r2SCAN predicts that monoclinic Y4Ta3NbO16 in C2, #5 (in the unit cell of Sc4Ta3NbO16) has a calculated band gap of 3.84 eV.